Crystal, Symmetry, Case, Functional, Remark, Result
"amorphous HfO2 loaded with 0.8 nm⁻² HF, starting from the bare surface", -, "recoil ejection of F from the surface, kick along the outward normal to the F atom, which has 1 F-Hf bond to the surface and lies 0.21 Å below the highest atom, 1.19 nm² cell at 0 K, one trajectory after a recoil of 7.94 eV", r2SCAN molecular dynamics, the fragment may still share charge with the slab where its flight was stopped; a learned potential made the glass, F kinetic energy perpendicular to the surface at 6.2 fs 6.53 eV; F kinetic energy perpendicular to the surface at 13.25 fs 4.86 eV; F kinetic energy perpendicular to the surface at 19.95 fs 3.85 eV; F kinetic energy perpendicular to the surface at 28.84 fs 3.03 eV; F kinetic energy perpendicular to the surface at 37.84 fs 2.52 eV; F kinetic energy perpendicular to the surface at 48.34 fs 2.20 eV
4H-silicon carbide, -, "complex of a vacancy on the carbon sublattice and a sulfur-for-carbon substitution, on the hexagonal site of C and the quasi-cubic site of C, net spin 0 μB at charge +2 and 1 μB at charge +1", r2SCAN + one-dimensional multiphonon theory with HSE06 coupling, "such values missed their lab check badly, and real capture can be far faster", "direct NMP hole capture cross section, 300 K, charge state +1 3.8e-18 cm²"
C, Fd-3m, "Be on C's site next to a vacancy of C, charge -2, spin 1, about C3v symmetry, nucleus: C with 4 C at 1.54 to 1.56 Å, 2.47 Å from the atom with the most spin, mean of 3 alike", HSE06, -, A_iso(¹³C) 11.9 MHz; axial component b of the carbon-13 hyperfine tensor (A∥ = a + 2b) 1.68 MHz; spin-up minus spin-down electron count in the atom's Voronoi cell 0.025 electrons; s-orbital spin population in the atom's PAW sphere 0.004 electrons; spin-up minus spin-down p occupation in the atom's PAW sphere 0.016 electrons
reaction Ru(C6H6)(chd)* + O* → Ru(cyclo[CCHCHCHCHCH])(chd)* + OH* on Ru(10-15) precovered with 5.9 O per nm², -, "1.69 nm² cell, chd: 1,3-cyclohexadiene", rev-vdW-DF2, "this method missed its lab check on clean surfaces' barriers; the layer rearranges into a higher form than its reference, and a lower one may exist; the search may have missed a lower arrangement of the layer; the clean surface's cell may differ in width", difference in gas-referenced transition-state energy between the covered and clean surfaces (covered − clean) 1.66 eV
"Si(100)-(2×1), with one Cl on each dimer atom", -, "etch step (*Si)2(*SiCl)SiCl + CF3(g) → (*Si)(*SiCl)SiCl(CF3) + *Si• (CF3• breaking the Si-Si back bond), 1.18 nm² cell", HSE06-D3(BJ)//r2SCAN+rVV10, "its k-points omit Γ, so the gap may be too wide", "calculated band gap of the thin slab before the reaction step, including surface states 1.95 eV; E_HOMO (slab, before reaction, vs. vacuum) -6.55 eV; lowest unoccupied level of the slab relative to the vacuum level before reaction -4.60 eV; calculated electronic band gap of the thin slab in the transition structure, with surface states included 1.50 eV; calculated band gap of the thin slab with adsorbed products, including surface states 0.80 eV"
CH2 adsorbed on the CH3-precovered Si-terminated TaSi2(10-12) surface (7.9 CH3/nm²), -, 1.53 nm² cell, rev-vdW-DF2, the surface itself rearranges; an adsorbed state may be short-lived; the layer has a lower arrangement that the search missed, net Bader charge of the adsorbate -1.39 e; work-function difference between the surface with and without the adsorbate -0.15 eV; maximum harmonic vibrational wavenumber of the adsorbate 2937 cm⁻¹
scission of surface-bound Hf(NH2)I into surface-bound HfI and NH2 on the Hf/N termination of HfN(100), -, -, optB88-vdW//rev-vdW-DF2, this method puts whole depositions too far uphill, ΔE_rxn (species adsorbed separately) 1.36 eV
Cl on O's site in amorphous Ga-Zn oxide (Ga:Zn = 1:5), -, "at an O site originally bonded to Ga at 1.84 Å, Zn at 1.96 Å, Zn at 2.06 Å, Zn at 2.15 Å", HISS, a learned potential made the glass; not checked against measurements; one site in one model, "Fermi level, counted upwards from the conduction band minimum, at which the ion takes two electrons and parts into a neutral O vacancy and a distant ion (charge +1) -0.41 eV"
tetragonal strontium titanate, -, "platinum-for-titanium substitution, charge +1, spin 1/2, about C1 symmetry, nucleus: O with 1 Pt at 1.93 Å, 1 Ti at 2.07 Å and 2 Sr at 2.65 to 2.68 Å, 1.93 Å from the atom with the most spin", DD-PBE0 on HSE06 geometries, some of the distortion may be the host's own, ¹⁷O isotropic hyperfine coupling constant -9.08 MHz; ¹⁷O anisotropic HFCC A_aniso (A∥ = A_iso + 2A_aniso) -23.4 MHz; oxygen-17 quadrupole coupling constant (QCC) -6.79 MHz; spin-up minus spin-down electron count in the atom's Voronoi cell 0.144 electrons
wurtzite AlN, P63mc, "Mg on Al's site next to Y on Al's site, charge 0, spin 1/2, about Cs symmetry, nucleus: N with 4 Al at 1.85 to 1.91 Å, 2.8 Å from the atom with the most spin, mean of 2 alike", DD-PBE0 on HSE06 geometries, -, ¹⁴N Fermi contact hyperfine constant 2.35 MHz; ¹⁴N dipolar HFCC A_dip (A∥ = A_iso + 2A_dip) 2.65 MHz; e²Qq/h (¹⁴N) 0.12 MHz; spin-up minus spin-down electron count in the atom's Voronoi cell 0.045 electrons
"bare NiSi(010), in the setting Pnma, whose b is the shortest axis", -, "surface Ni atom (bonded to 4 Si, and to C and Ni of the adsorbate; 0.3 Å above the adsorbate-free surface's top heavy atom) beside intact adsorbed Ni(CO)4, coverage 0.89 per nm²", r2SCAN ΔSCF on r2SCAN+rVV10 geometries, "its lab check passed, but had no case like this; the thin slab distorts; the surface is metastable, as it has a lower form; partly dissociated, with a bond stretched by over 18%; its calibration, in a metal, may not carry over; at best metastable, as a reacted form is lower", "Ni 2p3/2 core-level binding energy (CLBE, Fermi-level reference, aligned to one measured peak) 853.79 eV"
oxygen interstitial close to the amorphous SiO2/amorphous InGaZnO4 interface, -, "1.2 Å into the amorphous InGaZnO4 from interface 1, bonded to 1 In + 1 O at charge +2, bonded to 2 Ga + 1 In at charge -2, Fermi level at the VBM of amorphous InGaZnO4, against O2 molecules", HISS, one site in one model; includes a wider rearrangement of the stack; not converged with the cell's size; not checked against measurements, ΔH_f (q = +2) -1.87 eV
pre-reaction complex of the gas-phase insertion WO2Cl2 + GeH2 → WO2(GeH2Cl)Cl, -, singlet, ωB97X-D3(BJ), -, "S_rel (298 K, 1 bar, separated reactants as zero) -156.3 J/(mol K); W–H bond length (additional bond between the reactants) 1.87 Å; bond order (Mayer) of the additional W···H bonding interaction between the reactants 0.51; O–Ge bond length (additional bond between the reactants) 1.96 Å; bond order (Mayer) of the additional O···Ge bonding interaction between the reactants 0.55; net charge of the first reactant fragment from Hirshfeld population analysis -0.11 e"
gallium arsenide, -, "rhodium-for-gallium substitution, net spin 2 μB at charge 0 and 3 μB at charge -1", DD-r2SCAN, the spin is unsure; such values missed their lab check, "E_em^vert (e⁻ capture, initial q = 0) 0.53 eV; vertical optical ionization energy, electron to the conduction band, initial charge state -1 0.80 eV; vertical luminescence energy for valence-band hole capture, initial defect charge -1 0.55 eV; vertical photoionization energy for hole emission from charge state 0 0.82 eV"
α-cristobalite SiO2(101) surface with 4.9 single silanol groups per nm², -, "Si atom (in a molecule with no bond to the surface; bonded to 2 O and 2 C) of intact adsorbed SiMe2(OMe)2, coverage 0.61 per nm²", PBEsol ΔSCF on r2SCAN+rVV10 geometries, not checked against measurements, core-level Si 2p3/2 binding-energy shift (relative to Si bonded to 2 O and 2 C in gaseous SiMe2(OMe)2) 0.53 eV
NaCl-type ZnO with 4.17% Li and 4.17% Sc substitution on the cation sublattice, -, "stress-free, one quasi-random Zn44Li2Sc2O48 cell", r2SCAN+rVV10, -, effective coordination number (ECN) of Zn 5.9; average bond length of Zn 2.125 Å; effective coordination number (ECN) of Sc 6.0; average bond length of Sc 2.108 Å; effective coordination number (ECN) of Li 5.8; average bond length of Li 2.172 Å
Ce(C2H4NO2)(H2O)6²⁺ (aq), -, "dodecahedral, doublet, ligand bound by 1 O on N and 1 carbonyl O, protonated at amide N; ligand, in any protonation state: acetohydroxamate", B3LYP-D4/C-PCM with 12 explicit outer waters, -, average of the Ce–O(C=O) bond lengths 2.462 Å; mean bond length from Ce to the ligand's O on N 2.523 Å; mean bond length ⟨Ce–O_w⟩ 2.599 Å; number of solute–H···OH₂ hydrogen bonds to the outer waters 12; no. of H-bonds accepted from outer H₂O 6
gallium phosphide, -, "titanium-for-gallium substitution, charge -1, spin 1, about Td symmetry, nucleus: Ga with 4 P at 2.33 to 2.37 Å, 3.87 Å from the atom with the most spin, mean of 12 alike", DD-PBE0 on HSE06 geometries, the isotropic part lacks core polarization, A_iso(⁶⁹Ga) 73.9 MHz; dipolar hyperfine coupling T(⁶⁹Ga) (A∥ = A_iso + 2T) 1.36 MHz
amorphous In-Ga-Zn-O (In:Ga:Zn = 1:3:2), -, "Ga atom (bonded to 3 O and 1 H; to 4 O without the defect; 1.85 Å from the defect) at an O vacancy holding one H (charge +1; as H on metal; the missing O was bonded to 2 Ga and 1 Zn; nearest metals Ga at 1.8 Å, Ga at 1.9 Å, Zn at 2.2 Å, Ga at 2.9 Å and Zn at 3.4 Å)", r2SCAN, "such values missed their lab check; a learned potential made the glass; the sign means little, as η is near 1", ⁷¹Ga quadrupole coupling constant (C_Q) -38.3 MHz; EFG asymmetry parameter η 0.96
dititanium nitride, No. 136, chromium diffusing interstitially, RPBE on r2SCAN geometries, not checked against measurements; a lower path may be missing, "energy barrier for migration parallel to [001] 0.21 eV; E_m (3D), upper bound 1.86 eV; highest saddle-point energy along the Cr diffusion path relative to bulk Cr 4.75 eV"
amorphous oxide of Ga and Zn in the atomic ratio 2:1, -, "O atom (bonded to 2 Ga and 1 Zn; 3.81 Å from the defect) at interstitial H (charge -1; as a hydroxyl; nearest metals Ga at 2.4 Å, Zn at 2.5 Å, Zn at 2.7 Å, Ga at 3.2 Å and Ga at 3.2 Å)", r2SCAN, "not checked against measurements; a learned potential made the glass; metals trap two of the electrons; without the cell's charged background, about 0.2 eV higher per unit of positive charge; with the core hole its sign may differ", initial-state chemical shift of the O 1s binding energy from its mean in the defect-free film -0.21 eV; initial-state O 1s core-level binding energy shift relative to the same atom in the defect-free structure -0.18 eV
gaseous PF2, -, name: phosphorus difluoride, binary-encounter-Bethe (BEB) theory on G0W0 levels//ωB97X-D3(BJ), not checked against measurements, "k_ion (Maxwellian electrons, k_BT = 2 eV) 1.1e-16 m³/s; k_ion (Maxwellian electrons, k_BT = 3 eV) 8e-16 m³/s; k_ion (Maxwellian electrons, k_BT = 5 eV) 5.2e-15 m³/s; k_ion (Maxwellian electrons, k_BT = 10 eV) 2.9e-14 m³/s"
h-BN, P63/mmc, "C on B's site next to a vacancy of N, at the measured lattice, charge +1, Cs symmetry, atom: the defect's C, with 2 N as neighbours", r2SCAN, -, "Einstein frequency along the stiffest axis (all other atoms fixed) 1194 cm⁻¹; Einstein-oscillator wavenumber ν̃_E for one atom vibrating along its second-stiffest axis in an otherwise rigid lattice 857 cm⁻¹; ν̃_E (softest axis, all other atoms fixed) 328 cm⁻¹"
"Ge(111), with one H on each top Ge atom", -, "etch step (*Ge)GeH2F + HF(g) → *GeH + GeH2F2(g) (HF breaking the last Ge-Ge back bond), 1.25 nm² cell", HSE06-D3(BJ)//r2SCAN+rVV10, r2SCAN+rVV10 missed its lab check on barriers, barrier height ΔE‡ above the adsorbed pre-reaction complex 1.93 eV; ΔE_TS vs. isolated reactants 1.55 eV; transition-state energy relative to the adsorbed products 1.56 eV
amorphous In-Ga-Zn oxide (In:Ga:Zn = 3:2:1), -, "Zn atom (with a share of the trapped electrons; neighbours O at 1.91, 2.01 and 2.17 Å; nearest metal Ga at 2.39 Å; 1.48 Å from the defect) at an O vacancy with one H 3.5 Å away (charge -1; as H on metal; the missing O was bonded to 1 Ga and 3 Zn; the metals nearest to the vacant site are Zn at 1.5 Å, Ga at 1.7 Å, Zn at 2.0 Å, In at 3.3 Å and Ga at 3.5 Å)", LAK on r2SCAN geometries, "such values missed their lab check; a learned potential made the glass; metals trap two of the electrons, and in HSE06 such forms are almost never as stable as charge +1; the sign means little, as η is near 1", ⁶⁷Zn quadrupole coupling C_Q (eQV_zz/h) 28.1 MHz; EFG asymmetry parameter η 0.93
AlTi2N, No. 194, "oxygen diffusing interstitially, in the slowest direction, along [001]", r2SCAN + harmonic transition-state theory, "not checked against measurements; one saddle of the network is mostly a move of host atoms, with an assumed prefactor", "log10 of the diffusion coefficient in m²/s at 100 °C -80.9; log10 of the diffusion coefficient in m²/s at 400 °C -47.2; log10 of the diffusion coefficient in m²/s at 800 °C -31.6; Arrhenius activation energy E_a of diffusion at 400 °C 5.60 eV; log10 D_0 (D_0 in m²/s, T = 400 °C) -5.3"
Si0.5Ge0.5(100)-2×1 with one H saturating the dangling bond of each dimer atom, -, "etch step (*Si)2Si(OH)2 + H2O(g) + H2O(g) → (*Si)Si(OH)3 + *SiH + H2O(g) (H2O breaking the Si-Si back bond, with a second H2O as the proton's relay; once the site has reacted with 1 H2O), at the Si that starts bonded to O at 1.64, O at 1.65, Si at 2.36 and Si at 2.36 Å, whose 2.36 Å bond breaks, 1.22 nm² cell", RPBE//r2SCAN+rVV10, r2SCAN+rVV10 missed its lab check on barriers; one random arrangement of the alloy, barrier height ΔE‡ above the adsorbed pre-reaction complex 1.86 eV; ΔE_TS vs. isolated reactants 1.41 eV; transition-state energy relative to the adsorbed products 1.58 eV
an O vacancy near the interface of amorphous HfO2 on monolayer WS2, -, "3.0 Å into the amorphous HfO2 from interface 2, at a site bonded to 4 Hf", HSE06+D3(BJ), one site in one model; one charge is only metastable; this method missed its lab check, "(+1/0) charge transition level above the VBM of monolayer WS2 2.37 eV; E_C − ε(+1/0) for monolayer WS2 -0.30 eV; ε(+1/0) − E_VBM, a-HfO2 3.69 eV; energy from the +1/0 transition level up to the amorphous HfO2 CBM 1.86 eV"
Rh2Si, No. 62, "Co2Si-type structure, axes b < a < c, in tension along [001], other stresses relaxed", r2SCAN, -, true stress at 15% elongation 11.0 GPa; true stress at 17.5% elongation 11.2 GPa; true stress at 20% elongation 11.2 GPa; true stress at 22.5% elongation 11.0 GPa
gas-phase ion-pair formation e⁻ + WCl4(OiPr)2 → WCl3(OiPr)2⁺ + Cl⁻ + e⁻, -, -, ωB97M-V//ωB97X-D3(BJ), not checked against measurements, thermochemical reaction threshold ΔE(0 K) 6.18 eV
amorphous Ga-Zn oxide (Ga:Zn = 5:1), -, "O atom (bonded to 2 Ga and 1 Zn; 3.27 Å from the defect) at an O vacancy holding two H (charge 0; as two H on metals; the missing O was bonded to 3 Ga; nearest metals Ga at 1.7 Å, Ga at 1.9 Å, Ga at 2.1 Å, Zn at 2.9 Å and Ga at 3.0 Å)", HSE06 on r2SCAN geometries, such values missed their lab check; a learned potential made the glass, C_Q (e²qQ/h) of ¹⁷O 6.23 MHz
amorphous In-Ga-Zn-O (In:Ga:Zn = 2:3:1), -, "In atom (bonded to 6 O; to 5 O without the defect; 3.56 Å from the defect) at an O vacancy with one H 2.5 Å away (charge -1; as H on metal; the missing O was bonded to 2 Ga and 1 Zn; the metals nearest to the vacant site are Ga at 1.4 Å, Zn at 1.6 Å, Ga at 2.9 Å, Ga at 3.4 Å and Zn at 3.4 Å)", r2SCAN, "such values missed their lab check, which had only other elements; a learned potential made the glass; metals trap two of the electrons, and in HSE06 such forms are almost never as stable as charge +1", QCC C_Q for In-115 -320 MHz; EFG asymmetry parameter η 0.66